First-principles data

CdAc2Cl8 in C2/m by r2SCAN+rVV10 -> hole mass along the b-axis 3.4 m0, hole effective mass mh* at 19° from the (001) normal 4.7 m0, valence-band hole effective mass at an angle of 19° to a 20 m0
RbK3Np2Te6 in C2/m by r2SCAN+rVV10 -> hole mass along the b-axis 0.51 m0, effective hole mass along the crystallographic c axis 3.1 m0